{"compound": "Zr3Sb4", "space_group": "I4/mmm", "method": "DFT-LDA", "density of states within about 0.4 eV of the Fermi energy [states/eV per atom]": 0.558}
{"compound": "tetragonal NbPd2Al3", "space_group": "#123", "system": "(101) slab, 8.5 Å film", "method": "HSE", "density of states within about 0.2 eV of the Fermi energy [states/eV per atom]": 0.413}
{"compound": "SnTaO3", "space_group": "C2", "system": "(100) surface, 10.3 Å film", "method": "r²SCAN", "mean nearest-neighbour distance [Å]": 1.970, "slab thickness between the outermost nuclei [Å]": 10.23, "shortest interatomic distance [Å]": 1.726}
{"compound": "monoclinic CrRu2", "space_group": "#12", "system": "(100) slab, 4.6 Å film", "method": "r²SCAN", "mean nearest-neighbour distance [Å]": 2.429, "slab thickness between the outermost nuclei [Å]": 3.294, "shortest interatomic distance [Å]": 2.386}
{"compound": "Ti2CF2", "system": "neutral V_Ti defect in a sheet, 45-atom cell", "method": "DFT-LDA", "density of states within about 0.4 eV of the Fermi energy [states/eV per atom]": 0.318}
{"compound": "orthorhombic CaNi2O5", "space_group": "#63", "method": "PBEsol+SOC", "remark": "not the ground state", "density of states within about 0.4 eV of the Fermi energy [states/eV per atom]": 0.552, "maximum local spin moment [Bohr magnetons]": 0.858, "largest single-atom μ_orb (magnitude) [Bohr magnetons]": 0.072}
{"compound": "monoclinic K2HSBr", "space_group": "#11", "system": "Ba_K defect (7-fold site), 1 in 12", "method": "SOGGA", "remark": "doubtful: the moment doesn't fit the electron count, so bands are partly filled on this k-mesh", "net spin magnetic moment per cell [Bohr magnetons]": 0.887, "maximum local spin moment [Bohr magnetons]": 0.037}
{"compound": "Ir2In5", "space_group": "C2/c", "method": "r²SCAN", "shortest interatomic distance [Å]": 2.679}
{"compound": "rhombohedral Sr3MgAl8", "space_group": "#160", "method": "HSE", "density of states within about 0.4 eV of the Fermi energy [states/eV per atom]": 0.471}
{"compound": "hexagonal Mn2IrN", "space_group": "#187", "system": "(11-20) slab, 6.6 Å film", "method": "GGA-PBEsol", "remark": "doubtful", "electron work function [eV]": 4.40}
{"compound": "Li2BaGeO4", "space_group": "I-42m", "system": "(100) surface, 8.1 Å film", "method": "GW (G0W0@r2SCAN)", "calculated minimum direct energy gap [eV]": 5.493}
{"compound": "monoclinic ordered Hg0.5Zn0.5S0.75Se0.25", "space_group": "#8", "method": "r²SCAN", "electron effective mass m* [m_0]": 0.10}